Task: estimate the r²SCAN result for WBe22 (Fd-3m).
Answer: G-modulus 161 GPa and tensile modulus 347 GPa

Q: What does r²SCAN give for CdTiTeO₆ (P6₃22)?
A: The G-modulus is 32 GPa and the tensile modulus is 90 GPa.

Q: What does r²SCAN give for divanadium phosphide (V₂P) (Pnma)?
A: The G-modulus is 113.9 GPa and the tensile modulus is 291 GPa.

Task: estimate the r²SCAN result for CaCu₂Si₂ (I4/mmm) (spin polarisation off).
Answer: G-modulus 61 GPa and tensile modulus 152 GPa